Simulation summary

HfO2:Y (Pca2₁, 12.5% cation-site substitution, 3.12% of O sites vacant for charge balance), ε_biax = 0%, (001) film, one Hf28Y4O62 SQS, monodomain, axes: 1 long, 3 along P (P = 0 in fluorite)
functional: r2SCAN
remark: not checked against measurements
elastic stiffness coefficient c44 (Voigt notation): 80 GPa
elastic stiffness coefficient c55 (Voigt notation): 66 GPa
elastic stiffness coefficient c66 (Voigt notation): 105 GPa

gaseous MoOBr2, name: dibromooxomolybdenum
functional: PBE0-D3(BJ)//ωB97X-D3(BJ)
remark: the singlet is spin-contaminated, so the true gap is probably about twice this
singlet energy relative to the triplet (without ZPE): 0.28 eV

the intermediate in the aqueous cleavage of the Si-C bond of Si(OH)3-C2H5 (a cluster model of a low-k film, as made or after a plasma) by water, 3 further explicit waters, in pure water, dissociative path; at this point: with the bond broken and nothing in its place
functional: ωB97M-V/SMD//B3LYP-D4
charge of the central Si in Knizia's intrinsic atomic orbital scheme: 1.90 e
charge of the departing C atom in the intrinsic atomic orbital basis: -0.48 e

amorphous indium gallium oxide with an atomic In:Ga ratio of 1:2, Ga atom (neighbours O at 1.84, 1.93, 1.94, 1.97 and 1.99 Å; nearest metal Ga at 3.02 Å; 2.48 Å from the defect) at interstitial H (charge +1; as a hydroxyl; nearest metals Ga at 2.5 Å, Ga at 2.5 Å, Ga at 2.7 Å, Ga at 3.3 Å and Ga at 3.5 Å)
functional: LAK ΔSCF on r2SCAN geometries
remark: not checked against measurements; a learned potential made the glass; without the cell's charged background, about 0.2 eV higher per unit of positive charge
Ga 2p binding energy relative to the average for gallium in the defect-free film: 0.20 eV